Simulation summary

1. IrRuCaAs2 [I-4m2, no. 119], recoil-free γ-ray resonance absorption by iridium-193: DFT (r2SCAN) Ir quadrupole splitting 1.66 mm/s, zz component of the Ir electric-field-gradient tensor in its principal axis system 10.8 ×10²¹ V/m², asymmetry parameter of the electric field gradient at Ir 0.00
2. AuInSb2 [P2/m]: r²SCAN+rVV10 zz component of the Au electric-field-gradient tensor in its principal axis system 24.2 ×10²¹ V/m², asymmetry parameter of the electric field gradient at Au 0.44, absolute value of eQV_zz/h at the gold nucleus 320 MHz, highest ν_NQR(Au) 165 MHz
3. NpPaO4 [R-3m, no. 166]: hybrid DFT (HSE06) calculated bandgap energy 1.36 eV
4. Pd5Au2Bi [I4/mmm], 197Au Mössbauer spectrum: DFT (r2SCAN) Au quadrupole splitting 0.26 mm/s, zz component of the Au electric-field-gradient tensor in its principal axis system 2.42 ×10²¹ V/m², asymmetry parameter of the electric field gradient at Au 0.00
5. AgCuRhO4 [Imma]: DFT (r2SCAN) Curie transition temperature 161 K, spin-wave stiffness 608 meV Å², micromagnetic exchange stiffness 2.8 pJ/m
6. Ti8MnPd3 [P4/mmm]: r²SCAN with spin–orbit coupling orbital moment μ_L of Mn for spins parallel to the c axis 0.013 Bohr magnetons, orbital magnetic moment of manganese with spins along the a axis 0.011 Bohr magnetons
7. Ba4Bi2O [I4mm], O on Bi's site, site 2a at 0 0 0.53, in the growth that favours it most: r²SCAN+rVV10 with HSE06 band edges defect formation energy at the valence band maximum (q = +1) 0.51 eV
8. Pd8NiCo2 [C2/m, no. 12]: DFT (r2SCAN) mean atoms-in-molecules (AIM) charge on Co 0.54 e, mean atoms-in-molecules (AIM) charge on Ni 0.39 e, mean atoms-in-molecules (AIM) charge on Pd -0.18 e
9. PtPdRhMn [Pmmm, no. 47]: DFT (r2SCAN) zz component of the Pd electric-field-gradient tensor in its principal axis system -1.31 ×10²¹ V/m², absolute value of eQV_zz/h at the palladium nucleus 21.0 MHz, highest ν_NQR(Pd) 5.80 MHz, zz component of the Pt electric-field-gradient tensor in its principal axis system -3.35 ×10²¹ V/m², asymmetry parameter of the electric field gradient at Pt 0.90
10. Fm-3m PbS(100) on R-3c TeO3(10-11): r²SCAN+rVV10 with HSE06 band edges (remark: this method missed its lab check) conduction band offset E_c(film) − E_c(substrate) 0.71 eV
11. orthorhombic Sb2Se3, Sb_i: DD-RSH-CAM (remark: further charges may be stable; The perfect crystal gains by a distortion that a defect or a carrier set off in another calculation, so it is probably unstable at 0 K, and these numbers are for the undistorted form) (+/3+) CTL above the VBM 0.12 eV, (+/3+) CTL below the CBM 0.86 eV, (-/+) CTL above the VBM 0.87 eV, (-/+) CTL below the CBM 0.11 eV
12. cubic IrK2Br6: r²SCAN+rVV10 absolute local spin moment on Ir including SOC 0.13 Bohr magnetons, spin contribution to the total magnetic moment with SOC 0.25 μB per formula unit
13. IrYC [P42/mmc, no. 131], recoil-free γ-ray resonance absorption by iridium-193: DFT (r2SCAN) Ir quadrupole splitting -11.44 mm/s, zz component of the Ir electric-field-gradient tensor in its principal axis system -73.9 ×10²¹ V/m², asymmetry parameter of the electric field gradient at Ir 0.15
14. CdAg2SiSeS3 [Cm, no. 8], neutral V_Cd, Cd-rich: DFT (r2SCAN) (remark: ends as Ag on Cd's site beside a vacancy of Ag) defect formation enthalpy ΔH_f 2.34 eV
15. AuPdIrLa2 [P4/nmm, no. 129], recoil-free γ-ray resonance absorption by gold-197: DFT (r2SCAN) Au quadrupole splitting -2.75 mm/s, zz component of the Au electric-field-gradient tensor in its principal axis system -26.0 ×10²¹ V/m², asymmetry parameter of the electric field gradient at Au 0.00
16. La6IO12 [R-3, no. 148]: DFT (r2SCAN) La 5d electron count per atom (filled states) 1.1, barycentre of the filled part of the La 5d band referenced to the valence band edge E_v -3.35 eV, La 4f electron count per atom (filled states) 0.2, barycentre of the filled part of the La 4f band referenced to the valence band edge E_v -2.42 eV, I 5p electron count per atom (filled states) 1.9, barycentre of the filled part of the I 5p band referenced to the valence band edge E_v -7.00 eV